DFT results

Calculations on CH2CHCH2-precovered Mo(110) (2.7 CH2CHCH2 per nm²) with adsorbed (CH3)2NNH2 (A = 1.12 nm²) with rev-vdW-DF2 yield a minimum adsorbate–surface N–Mo distance of 2.34 Å, an adsorbate C–N bond length of 1.46 Å and a d_N–N of the adsorbed species of 1.45 Å.